DFT results

According to PBEsol, Ta2IrAl3 (P63/mmc) has a volume of 15.1 Å³ per atom.
According to r2SCAN+rVV10, BaTiF6 (R-3m) has a volume of 14.0 Å³ per atom.
At the r2SCAN level, HfTiO4 (I-4m2) shows a volume of 12.7 Å³ per atom.
At the r2SCAN+rVV10 level, CaGa2Ge2As2 (R-3m) shows a volume of 22.6 Å³ per atom.
According to r2SCAN, Nb2BS (P63/mmc) has a volume of 14.2 Å³ per atom.
At the r2SCAN+rVV10 level, CdGeSe3 (C2221) shows a volume of 27.7 Å³ per atom.
According to r2SCAN, CdSn12Te10S3 (R3) has a volume of 31.2 Å³ per atom.
At the r2SCANh level, Cs2FeO4 (Pnma) shows a volume of 20.9 Å³ per atom.